Simulation summary

At the PBE level, Sn3SiGe2O12 (space group P2) shows a mean separation ⟨d⟩ between silicon and its 4 closest neighbors of 1.650 Å and a mean separation ⟨d⟩ between germanium and its 4 closest neighbors of 1.771 Å. According to r2SCAN, a (001)-oriented Ni2Co3Si10 surface (space group C2/m, No. 12) (8.0 Å slab) has a work function Φ of 5.2 eV. According to PBE+D3(BJ), GaSb has an E_f of -0.1 eV/atom. Experimentally, it has a formation enthalpy of -41.8 kJ/mol (298 K). At the revPBE level, a (11-20) film of AsP (about 9 Å thick, with Si for the outermost As) shows a work function Φ of 4.9 eV. According to PBE+D3(BJ), Zn3O2S (space group Imm2) has an E_f of -1.2 eV/atom. At the PBEsol level, a (100)-oriented TiHfO4 surface (space group Pmn21, No. 31) (5.8 Å slab) shows a mean nearest-neighbour distance of 1.838 Å, a film thickness t from the outermost nuclear positions of 5.167 Å and a shortest interatomic distance of 1.802 Å. According to revPBE, a (110)-oriented Sn4Pd surface (space group Ccce, No. 68) (8.6 Å slab) has a work function Φ of 3.9 eV. According to PBEsol, a neutral vacant arsenic site (Vac_As) (14-fold site) in Ga4Ta2ScYAs4 (space group C222, No. 21) (calculated in a cell of 24 atoms) has an average outward relaxation of the first-neighbor shell around the defect of -0.051 Å and a maximum host-atom displacement Δr_max of 0.414 Å. According to PBEsol, a (110) surface slab of ZnCuO2 (~8 Å slab cut parallel to {110} of the tetragonal parent structure, with Mg occupying the outermost Cu sites) has a net spin moment of 0.1 μ_B/atom. According to PBEsol, a (11-20)-oriented ZnMgO2 surface (space group P3m1, No. 156) (4.9 Å slab) has a γ_surf of 1.3 J m⁻². At the LDA level, L12 AlZr3 shows a density of states within about 0.2 eV of the Fermi energy of 0.726 states/eV per atom and a mean carrier speed at the Fermi energy of 3.275 10⁵ m/s. At the PW91 level, a (311)-oriented cubic SrF2 surface (10.6 Å slab) (remark: doubtful: it includes the strain energy of another functional's geometry) shows a γ_surf of 0.8 J m⁻². Measurements on SrF2 (fluorite, Fm-3m) find a surface energy of 0.356 J/m² (controlled cleavage). At the r2SCAN level, a sheet of BiGaS3 shows a valence band maximum below the vacuum level of 6.3 eV. At the SevenNet-0 (machine-learned potential) level, SnCdSc (space group P-62m, No. 189) shows an E_f of -0.4 eV/atom. At the r2SCAN level, phosphorus on the silicon site (P_Si) (next to 2 Si and 2 Sn) in SnSi3 (space group P2/m, No. 10) (4.17% P doping) shows a cell length a of 5.679 Å, a lattice parameter b of 4.034 Å, a length of lattice vector c of 8.096 Å, a mean dopant–neighbour distance over the 4 closest atoms of 2.475 Å and a change in average atomic volume of -0.506 %. According to PBEsol, gallium on the silicon site (Ga_Si) in NiCoHfSi2 (space group I-4m2, No. 119) (1-in-10 replacement) has a density of states within about 0.4 eV of the Fermi energy of 0.661 states/eV per atom, a spin polarization near the Fermi level of 1.38 % and a maximum local spin moment of 0.177 μ_B. According to WC, a (010)-oriented MoW surface (space group Cmmm, No. 65) (4.5 Å slab) has a density of states within about 0.2 eV of the Fermi energy of 1.012 states/eV per atom. At the r2SCAN+rVV10 level, the (100) surface of ThRu2Ge2 (space group I4/mmm) (8.5 Å film) shows a calculated band gap of 0.0 eV. At the PBEsol level, a neutral vacant gallium site (Vac_Ga) (site 1 of 3) in Al2Ga3P5 (space group Cm, No. 8) (calculated in a cell of 30 atoms) shows a calculated largest spacing between adjacent energy levels near the Fermi level of 0.999 eV and a calculated E_gap (HOMO-LUMO) of 0.000 eV. At the PBE+D3(BJ) level, a neutral O vacancy in a sheet of SnO (36-atom cell, O-rich) (remark: doubtful: it includes the strain energy of another functional's geometry) shows a formation energy E_f of 3.7 eV. According to r2SCAN, LiNbO3-type TaLiO3 has a compression modulus of 134 GPa. When TaLiO3 (R3c) is measured, the bulk modulus is 126.36 GPa (trigonal, 298 K, Hill average of measured adiabatic single-crystal elastic constants). At the PET-OMat-S (machine-learned potential) level, milotaite (PdSbSe) shows an E_f of -0.4 eV/atom. At the LDA level, antimony on the silicon site (Sb_Si) (site 2 of 2) in NiCoSi2 (space group Pmn21, No. 31) (-1.5% biaxial strain in the (100) plane (indexed on the ordered cell), 12.5% Sb doping) shows a density of states within about 0.4 eV of the Fermi energy of 0.332 states/eV per atom. At the PBEsol level, SnNbS2Se2 (space group Pm, No. 6) shows a density of states within about 0.2 eV of the Fermi energy of 0.408 states/eV per atom.